Calculated properties

crystal & case & method & remark & result \\
\hline
TiO$_2$(101) (anatase, clean surface) & surface Ti atom (bonded to 5 O, and to F of the adsorbate; 0.4 Å below the adsorbate-free surface's top heavy atom; one of 2 alike) beside reacted XeF2 (split into Xe (with no bond to the surface) and 2 × F (on Ti)), surface concentration Γ = 0.86 nm⁻² & r2SCAN on r2SCAN+rVV10 geometries & other products may be lower & Bader charge of Ti (ground state) 2.35 e; range of the initial-state Ti 2p3/2 shifts over the like atoms (highest less lowest) 0.22 eV \\
bare TiN (100) substrate & surface Ti atom (bonded to H and 5 N; level with the adsorbate-free surface's top heavy atom) beside reacted BuPO3H2 (split into C4H10O3P (on Ti) and H (on Ti)), surface concentration Γ = 0.56 nm⁻² & r2SCAN on r2SCAN+rVV10 geometries & other products may be lower & Bader charge of Ti (ground state) 1.88 e; Bader charge of Ti (with the core hole, counting its charge) 1.49 e \\
amorphous Al2O3 between TiN(001) electrodes & Ti atom (bonded to 5 N at 2.02 to 2.21 Å; 2.2 Å from the defect's centre; in the electrode's outer plane) at an O vacancy (2.2 Å into the amorphous Al2O3 from the electrode's outer plane) in a stack & DFT-r2SCAN & one small model of the interface; the stack has a lower, rebuilt form & Bader charge of Ti (ground state) 1.79 e \\
clean Ti(0001) & surface Ti atom (bonded to 9 Ti, and to C of the adsorbate; level with the adsorbate-free surface's top heavy atom) beside reacted SiMe3(NMe2) (split into C5H14NSi (on Ti) and H (on Ti)), surface concentration Γ = 0.84 nm⁻² & r2SCAN on r2SCAN+rVV10 geometries & other products may be lower & Bader charge of Ti (ground state) 0.12 e; Bader charge of Ti (with the core hole, counting its charge) -0.56 e \\